V2GaSn2 [Cmce] by DFT-r2SCAN -> absorption of a small sphere in water (400 to 700 nm) 10 μm²/μm³, absorption of a small sphere in water (700 to 1350 nm) 3.7 μm²/μm³
Pr4As3 [I-43d] by r²SCAN+rVV10 -> absorption of a small sphere in water (400 to 700 nm) 15 μm²/μm³, absorption of a small sphere in water (700 to 1350 nm) 9.0 μm²/μm³
Sm2Pt6P3 [I4_1/amd] by DFT-r2SCAN -> absorption of a small sphere in water (400 to 700 nm) 16 μm²/μm³, absorption of a small sphere in water (700 to 1350 nm) 6.8 μm²/μm³
HfTiAsP [P-3m1] by DFT-r2SCAN -> absorption of a small sphere in water (400 to 700 nm) 14 μm²/μm³, absorption of a small sphere in water (700 to 1350 nm) 5.5 μm²/μm³